With DFT (PBE), we obtain for ScCu2GaO4 in P-3m1 ((0001) biaxial strain, ε = -1.5%) a strain normal to the (0001) plane of 0.714 %.

Calculations on MnFePd6 in Fm-3m with DFT (r2SCAN) yield a calculated band gap of 0.0 eV.

With DFT (r2SCAN), we obtain for CsTlCl3 in Fm-3m a lattice constant a of 11.16 Å, a density of 4.240 g/cm³, a mean distance to the nearest neighbour of 2.912 Å, a shortest distance from Cl to its first shell of neighbours of 2.606 Å and a longest distance from Cl to its first shell of neighbours of 2.974 Å.

Calculations on TiBiFe2O6 in C2/m with DFT (PBEsol) (remark: not the ground state) yield a volume of 12 Å³/atom.